Simulation summary

[r2SCAN+rVV10] ordered Cd0.8Zn0.2Se (R3m, #160): volume = 27.2 Å3/atom
[r2SCAN + spin-orbit coupling] Ag2Te2O7 (Imma) (remark: The undoped crystal's own electrons and holes change the coefficient by 10 μV/K or more up to 10²¹ per cm³ at 300 K, up to 10²¹ at 600 K and up to 10²¹ at 900 K, and the second set's often at heavier doping and lower temperature too. Those values, of which some even have their sign reversed, hang on the overlap, and on giving electrons and holes the same relaxation time. r2SCAN can close a real gap. HSE06 gives these bands a gap of 0.65 eV; The holes are so heavy that they may hop rather than move in bands, which the calculation assumes): Seebeck coefficient α at 300 K without doping = -67 uV/K, Seebeck coefficient α at 600 K without doping = -81 uV/K, Seebeck coefficient α at 900 K without doping = -88 uV/K
[r2SCAN+rVV10] Ba2SiTe2S2 (P2_1/m, #11): barium phonon band centre = 81 cm-1, silicon phonon band centre = 359 cm-1, tellurium phonon band centre = 88 cm-1, sulfur phonon band centre = 232 cm-1
[PBEsol + spin-orbit coupling] La5Sb3Br (P6_3/mcm, #193): maximum phonon energy = 23 meV